ωB97M-V/SMD//B3LYP-D4 gives the second intermediate in the aqueous cleavage of the Si-Si bond of SiH(OSiH3)2-SiH3 (a cluster model of silicon's native oxide) by HF2⁻ (3 further explicit waters, etchant at 1 mol/L, associative path; at this point: with the bond broken and a new group on the center) an intrinsic atomic orbital partial charge on the central silicon atom of 1.74 e, an IAO atomic charge on the departing Si atom of -0.28 e and a Wiberg index of the Si–F bond just formed of 0.61.